YAlInN3 (space group P3m1) / GGA-PBEsol / θ<sub>D</sub> from elastic constants: 558.5 K
WHfO<sub>5</sub> (space group Amm2), lattice fixed to that of TiWO<sub>5</sub> / GGA-PBEsol / average nearest-neighbor distance ⟨d<sub>NN</sub>⟩: 1.879 Å / mean bond length between the Hf site and its 5 nearest neighbours: 1.960 Å
In<sub>3</sub>AlPSb<sub>3</sub> (space group R3m) / r²SCAN (remark: doubtful) / effective mass of electrons: 0.05 mₑ
Ge<sub>3</sub>Si (space group R3m) / GGA-PBEsol / orientationally averaged effective hole mass (harmonic average): 0.072 mₑ
In<sub>4</sub>Ag<sub>3</sub> (space group I4/mmm), (001)-plane biaxial strain: -1.5% / LDA / lattice constant a: 3.033 Å / unit-cell parameter c: 29.84 Å / density ρ: 9.473 g cm⁻³ / average nearest-neighbor distance ⟨d<sub>NN</sub>⟩: 2.964 Å / minimum first-shell distance around Ag: 2.954 Å / longest center-to-vertex distance in the Ag coordination polyhedron: 3.033 Å
PbBa<sub>2</sub>P<sub>2</sub> (space group Cmc2<sub>1</sub>) / PBE0@PBE / computed minimum direct band gap: 1.672 eV
Mn2HfTiO6 (space group R3) / GGA-PBE / magnetization M: 0.00 μ_B/atom
Ta3SnTe6 (space group P63/mcm) / GGA-PBE (remark: doubtful) / mean density of states in a window of roughly ±0.4 eV centred on E<sub>F</sub>: 0.370 states/eV per atom
Ti2V3MoN6 (space group P3m1) / GFN1-xTB (tight binding) (remark: doubtful: it relaxed to a cell whose proportions differ from the given one's by over 8%) / compression modulus: 205 GPa
Ca2PbSnF8 (space group P4mm) / HSE06@PBE / computed minimum direct band gap: 4.322 eV
AlBN<sub>2</sub> (space group P3m1), +4.5% equibiaxial strain in (0001), other strain components zero / HSE06@PBE / computed E<sub>gap</sub>: 5.54 eV
rock-salt TiN (space group Fm-3m), +2% biaxial strain in the (110) plane / LDA (VWN) / mean density of states in a window of roughly ±0.2 eV centred on E<sub>F</sub>: 0.423 states/eV per atom / average electron speed at the Fermi level: 6.957 10⁵ m/s